Simulation summary

DSH predicts that Na2AgSb (Cmcm) has a theoretical direct band gap of 1.238 eV.
DFT (r2SCAN) gives In2SiO5 (Cmcm) a CBM effective mass of 0.29 mₑ.